Calculated properties

CrB-type YSi / r2SCAN meta-GGA / absorption cross section per unit volume of a small sphere in water from 400 to 700 nm: 12 μm²/μm³ / absorption cross section per unit volume of a small sphere in water from 700 to 1350 nm: 7.4 μm²/μm³
La6SbP2Se3 [C2/m, no. 12] / r2SCAN+rVV10 / absorption cross section per unit volume of a small sphere in water from 400 to 700 nm: 9.5 μm²/μm³ / absorption cross section per unit volume of a small sphere in water from 700 to 1350 nm: 20 μm²/μm³
AgCaO2 [Cmmm, no. 65] / r2SCAN meta-GGA / absorption cross section per unit volume of a small sphere in water from 400 to 700 nm: 42 μm²/μm³ / absorption cross section per unit volume of a small sphere in water from 700 to 1350 nm: 13 μm²/μm³
Y2AsO [Pmmn, no. 59] / r2SCAN meta-GGA / absorption cross section per unit volume of a small sphere in water from 400 to 700 nm: 10 μm²/μm³ / absorption cross section per unit volume of a small sphere in water from 700 to 1350 nm: 8.4 μm²/μm³
SnAu5Sr6 [Immm, no. 71] / r2SCAN meta-GGA / absorption cross section per unit volume of a small sphere in water from 400 to 700 nm: 37 μm²/μm³ / absorption cross section per unit volume of a small sphere in water from 700 to 1350 nm: 6.1 μm²/μm³
InPtAu2 [P4/mmm, no. 123] / r2SCAN meta-GGA / absorption cross section per unit volume of a small sphere in water from 400 to 700 nm: 18 μm²/μm³ / absorption cross section per unit volume of a small sphere in water from 700 to 1350 nm: 6.3 μm²/μm³
Fe2Rh5Cu [I4/mmm] / r2SCAN meta-GGA / absorption cross section per unit volume of a small sphere in water from 400 to 700 nm: 9.5 μm²/μm³ / absorption cross section per unit volume of a small sphere in water from 700 to 1350 nm: 2.7 μm²/μm³
In4Hf3 [P4/mbm, no. 127] / r2SCAN meta-GGA / absorption cross section per unit volume of a small sphere in water from 400 to 700 nm: 12 μm²/μm³ / absorption cross section per unit volume of a small sphere in water from 700 to 1350 nm: 4.5 μm²/μm³
Ag2Ba3Ge2 [C2/m, no. 12] / r2SCAN meta-GGA / absorption cross section per unit volume of a small sphere in water from 400 to 700 nm: 21 μm²/μm³ / absorption cross section per unit volume of a small sphere in water from 700 to 1350 nm: 7.3 μm²/μm³
NiSiAsP2 [Cm] / r2SCAN meta-GGA / absorption cross section per unit volume of a small sphere in water from 400 to 700 nm: 9.7 μm²/μm³ / absorption cross section per unit volume of a small sphere in water from 700 to 1350 nm: 6.6 μm²/μm³
InAgCa3 [Cmcm, no. 63] / r2SCAN meta-GGA / absorption cross section per unit volume of a small sphere in water from 400 to 700 nm: 43 μm²/μm³ / absorption cross section per unit volume of a small sphere in water from 700 to 1350 nm: 5.3 μm²/μm³
NaAuGa3 [I4mm] / r2SCAN meta-GGA / absorption cross section per unit volume of a small sphere in water from 400 to 700 nm: 17 μm²/μm³ / absorption cross section per unit volume of a small sphere in water from 700 to 1350 nm: 4.3 μm²/μm³